Computed values

Compound  Space group  Theory  Energy of formation [eV/atom]
Mn2GeTe2F2  P-4m2  DFT-r2SCAN  -1.2
Mo5CrGa2  P-4m2  DFT-r2SCAN  -0.1
rubidium cyanate  Ima2  DFT-r2SCAN  -1.1
Rb2VO(P2O7)  Pnma  r2SCAN+U  -2.6
B2P2N2Br4Cl6  Cmce  r2SCAN+rVV10  -0.8
SrLaGa4  P6/mmm  DFT-r2SCAN  -0.7
ZrCoC  P-62m  DFT-r2SCAN  -0.3
Pb2RuF8  C2/m  DFT-r2SCAN  -2.3
Cr3Pd12Ag  P4/mmm  DFT-r2SCAN  -0.1
La2MgGa  P4/mmm  DFT-r2SCAN  -0.4
Fe2Ni8As  C2/m  DFT-r2SCAN  -0.1
C18H16N2O2  P-1  r2SCAN+rVV10  -0.1
La2YAu3  Cmmm  DFT-r2SCAN  -0.9
FrLiMgSe2  I-4m2  r2SCAN+rVV10  -1.5
NaCu2AmF8  I422  r2SCAN+U  -2.8
Sr3In4Sn4  Immm  DFT-r2SCAN  -0.5
SrPt4Sb6  C2/c  DFT-r2SCAN  -0.7
Ba3Ga2Si4  C2/m  DFT-r2SCAN  -0.5
Y2FePt9  P4/mmm  DFT-r2SCAN  -0.8
Rb2Ag2US4  C2/m  r2SCAN+rVV10  -1.2
Mg5VRh6  Cmmm  DFT-r2SCAN  -0.5
TaNb6Mo5  Cmmm  DFT-r2SCAN  -0.1
Rb2LiEuI6  Fm-3m  r2SCAN+rVV10  -1.5
Mg2ZnSn  P4/mmm  DFT-r2SCAN  -0.1
Cs2BaCdCl6  Fm-3m  r2SCAN+rVV10  -2.3
Hf4SiN3  P6_3/mmc  DFT-r2SCAN  -1.5
Ca2Zn2Ge  C2/m  DFT-r2SCAN  -0.5
AcMgZn2In  I-4m2  DFT-r2SCAN  -0.4
La6FeGe2  P-62m  DFT-r2SCAN  -0.5
Sr3CuMnO6  C2/c  r2SCAN+U  -2.5
Ti2TaCo  P4/mmm  DFT-r2SCAN  -0.2
AgRuO4F  C2/m  DFT-r2SCAN  -0.8